GGA-PBEsol run on Ba2LaSbO6 in R-3, -1% biaxial strain in the (0001) plane finished: out-of-plane strain normal to (0001) = 1.139 %
HSE06+D3 run on rhombohedral La₂GeCl₂ in R3̄m, (0001) plane strained biaxially by +2.4% finished: out-of-plane strain normal to (0001) = -2.079 %